Simulation summary

MnSe, (001) film, about 10 Å thick, with Zn for the outermost Mn
functional: PBEsol
magnetization M: 1.1 Bohr magnetons per atom

FeCoNi(11-20) slab (P3m1, No. 156), 6.2 Å thick film
functional: rev-vdW-DF2
magnetization M: 1.7 Bohr magnetons per atom

ordered Hf<sub>0.5</sub>Ti<sub>0.5</sub>Si, (100)-oriented slab, slab thickness of about 7 Å, indexed in the ordered cell, Ti atoms nearest the surface replaced with V
functional: PBE
magnetization M: 0.2 Bohr magnetons per atom

PaS2 (Fm-3m)
functional: LDA
magnetization M: 0.3 Bohr magnetons per atom